At the RPBE + harmonic transition-state theory on rescaled rev-vdW-DF2 geometries and vibrations level, outward migration of hydrogen at Ti(0001) (H areal density 1.9 × 10¹⁴ cm⁻², depth 2.15–4.3 Å → 0–2.15 Å, lowest-energy subsurface site in each range, w/o tunneling) (remark: the same calculation in rev-vdW-DF2 missed its lab check; magnetic, but relaxed without spin) shows a log₁₀(k/s⁻¹) at 200 °C of 7.5, a log₁₀(k/s⁻¹) at 300 °C of 8.5 and a log₁₀(k/s⁻¹) at 400 °C of 9.2.
At the r2SCAN on r2SCAN+rVV10 geometries level, an F atom (in F5W; bonded to W; one of 3 alike) of reacted WF6 (split into F5W (on Al and O) and F (on Al)) on pristine am-Al$_{2}$O$_{3}$ surface (surface concentration Γ = 0.90 nm⁻²) (remark: one small patch, and a learned potential made the glass; other products may be lower; less sure, as electrons probably drifted into a level that the hole pulls down) shows an atoms-in-molecules (AIM) charge on F with the core vacancy present and its charge counted of 0.07 e and a core-hole-induced increase in the adsorbate's Bader electron count (overestimates CT) of 0.31.